Calculated properties

vacancy on the Si site near the interface of SiO2 on the polar faces of 4H-polytype SiC, model 4, interface 2: SiO2 on C-face 4H-SiC(000-1), depth in SiC: 6.4 Å, nearest neighbors of site: 4 C
functional: hybrid DFT (HSE06)
remark: one site in one model; one charge is only metastable; this method missed its lab check
position of the -3/-4 charge transition level relative to the valence-band maximum of 4H-SiC: 3.27 eV
-3/-4 charge-transition level with respect to the 4H-SiC CBM, positive below it: -0.14 eV
thermodynamic transition level ε(-3/-4) relative to the valence band maximum of amorphous SiO2: 5.81 eV
E_CBM(a-SiO2) − ε(-3/-4): 1.66 eV